Calculations on monoclinic KTiVBr6 (potassium titanium vanadium bromide) (space group #15) with HSE06 yield a calculated minimum direct energy gap of 2.21 eV.

With r2SCAN+rVV10 shifted to the HSE06 gap, we obtain for monoclinic SrAs3 (strontium arsenide) (space group #12) a calculated absorption onset relative to the band gap of 0.63 eV, a lowest photon energy with direct absorption coefficient α_dir ≥ 10 μm⁻¹ of 1.69 eV, a linear absorption coefficient (direct transitions, 589 nm) of 20 per μm and an ideal solar cell efficiency for a 0.5 μm thick absorber with direct absorption only of 7.2 %.